Calculated properties

Crystal & Symmetry & Theory & Result \\
\hline
C₁₃H₁₅N₃O₃ & Cc & r²SCAN+rVV10 & H–N nearest-neighbor distance 1.01 Å; H–O nearest-neighbor distance 1.01 Å; C–H nearest-neighbor distance 1.08 Å; C–O nearest-neighbor distance 1.23 Å; C–N nearest-neighbor distance 1.34 Å; NN C–C separation 1.38 Å \\
Li5 N4 Re1 & Pmmn & r2SCAN meta-GGA & modulus of rigidity (G) 49.6 GPa; modulus of elasticity in tension 122 GPa; Poisson's ratio σ 0.23; ρ 4.28 g cm⁻³; B 76.2 GPa; universal elastic anisotropy index 0.16 \\
YScSb & I4/mmm & r²SCAN+rVV10 & reflectance at 450 nm 39 %; reflectance at 550 nm 32 %; reflectance at 633 nm 33 %; reflectance at 650 nm 34 % \\
C₂₂H₁₈N₄O₄ & P1̄ & r²SCAN+rVV10 & H–N nearest-neighbor distance 1.01 Å; C–H nearest-neighbor distance 1.08 Å; C–O nearest-neighbor distance 1.25 Å; C–N nearest-neighbor distance 1.33 Å; NN C–C separation 1.37 Å \\
Cs2 Ho1 Se4 Y1 & P2/m & r²SCAN+rVV10 & Ho–Se nearest-neighbor distance 2.87 Å; Y–Se nearest-neighbor distance 2.88 Å; Cs–Se nearest-neighbor distance 3.55 Å \\
Ba2 O17 P6 & P2₁ & r2SCAN meta-GGA & hole effective mass at 2 degrees from the crystallographic c direction 26 mₑ; b-axis hole mass m_h,b 49 mₑ \\
Al1 Mn2 Pt5 & Pbam & r2SCAN meta-GGA & Pt–Al nearest-neighbor distance 2.57 Å; Mn–Pt nearest-neighbor distance 2.67 Å \\
In2 La5 Rh1 & Pbam & r2SCAN meta-GGA & Bader partial charge averaged over La sites 1.11 e; Bader partial charge averaged over Rh sites -2.04 e; Bader partial charge averaged over In sites -1.76 e \\
Na3Ce3InS8 & R-3m & r²SCAN+rVV10 & per-atom electron population of the occupied S(3p) states 4.7; S 3p-band center vs. E_F (occupied states) -2.53 eV \\
Hf(CN2)2 & Pbcn & r2SCAN meta-GGA & Bader partial charge averaged over Hf sites 2.66 e; Bader partial charge averaged over C sites 1.88 e; Bader partial charge averaged over N sites -1.60 e \\
vanadium dioxide fluoride & P1 & HSE06 hybrid DFT & computed minimum direct band gap 3.00 eV; bandgap calculated with spin–orbit coupling (SOC) 2.96 eV \\
Tl4CdPu3O12 & Im-3m & r2SCAN meta-GGA & saturation magnetisation μ_0M_s 0.22 T \\
Rb2LiUS4 & P2/m & r²SCAN+rVV10 & heat of formation -1.57 eV atom⁻¹ \\
F7 Ir1 Li3 & Cm & HSE06 hybrid DFT & computed minimum direct band gap 2.12 eV \\
Fe1 Ir1 Rh1 Sc1 & F4̄3m & r2SCAN meta-GGA & per-atom electron population of the occupied Ir(5d) states 8.1; Ir 5d-band center vs. E_F (occupied states) -3.27 eV \\
As1 Cr6 Ga1 & R3̄ & r2SCAN meta-GGA & per-atom electron population of the occupied As(4s) states 1.6; As 4s-band center vs. E_F (occupied states) -12.50 eV; per-atom electron population of the occupied As(4p) states 3.9; As 4p-band center vs. E_F (occupied states) -4.93 eV \\
gold monosulfide & C2/c & r2SCAN meta-GGA & ε″ (interband, 0.5 eV) 42; ε″ (interband, 0.75 eV) 14; ε″ (interband, 1 eV) 5.9; ε″ (interband, 1.25 eV) 3.6; ε″ (interband, 1.5 eV) 3.2; ε″ (interband, 2 eV) 4.7 \\
normal spinel magnesium thioindate & - & r2SCAN meta-GGA & per-atom electron population of the occupied In(5s) states 0.9; occupied In 5s band centre relative to the VBM -5.63 eV; per-atom electron population of the occupied In(5p) states 1.5; per-atom electron population of the occupied S(3p) states 4.9; occupied S 3p band centre relative to the VBM -1.85 eV \\
Au1 Ti1 Zn1 & P6₃/mmc & r2SCAN meta-GGA & electric field gradient V_zz at Ti -4.51 ×10²¹ V/m²; EFG asymmetry parameter η at the Ti site 0.05; absolute value of the nuclear quadrupole coupling constant of titanium 27.0 MHz; maximum titanium nuclear quadrupole resonance (NQR) frequency 5.78 MHz; electric field gradient V_zz at Zn 6.78 ×10²¹ V/m²; EFG asymmetry parameter η at the Zn site 0.02 \\
ordered CsCeSe₀.₅S₁.₅ & P3m1 & r²SCAN+rVV10 & conduction-band effective mass parallel to the ab plane 1.4 mₑ; electron effective mass along c 1.1 mₑ \\
Al1 Ni4 Pt1 & C2/m & r2SCAN meta-GGA & density of states at the Fermi energy including spin-orbit interaction 0.90 per eV per atom; cohesive energy per atom with spin-orbit coupling (SOC) 4.83 eV atom⁻¹ \\
Mo16 O44 Y1 & P1 & r²SCAN+U & modulus of rigidity (G) 27.2 GPa; modulus of elasticity in tension 64.9 GPa; Poisson's ratio σ 0.19; ρ 4.06 g cm⁻³; B 33.6 GPa; universal elastic anisotropy index 0.65 \\
Co1 F7 Li4 & Imm2 & r²SCAN+U & largest sphere-integrated spin magnetisation 3.19 μ_B \\
Ag1 Ca1 F6 & P1̄ & r2SCAN meta-GGA & pressure coefficient of the band gap dE_g/dP 9.5 meV/GPa; computed band gap volume deformation potential -0.39 eV; computed volume deformation potential of the minimum direct band gap -0.39 eV; log-log slope of magnetic moment versus volume -0.01; B 40.8 GPa \\